First-principles data

## Sr$_3$LaSi$_8$ (C222)
LDA results
density of states within about 0.4 eV of the Fermi level: 0.295 states/eV per atom
energy of mixing from SrSi2 and LaSi2 in the I41/amd structure: -5.781 meV/atom

## RuIrBr6 (P-31m), neutral Br interstitial, 24-atom cell
PBE+D3(BJ) results
density of states within about 0.4 eV of the Fermi level: 0.313 states/eV per atom

## TaWS$_4$ (P$\bar{6}$m2), neutral vacant tungsten site, 24-atom host supercell
rVV10 results
density of states within about 0.4 eV of the Fermi level: 0.641 states/eV per atom

## RuAl$_2$N$_3$ (Pmmn)
PBEsol results
density of states within about 0.4 eV of the Fermi level: 0.320 states/eV per atom